DFT results

crystal; symmetry; case; method; energy of substitution [eV]
Sr-Pt-Au compound Sr3Pt7Au2; C2/m, No. 12; cadmium substitutional on gold (Cd_Au), 1 in 6; MACE-MPA-0 (machine-learned potential); -0.2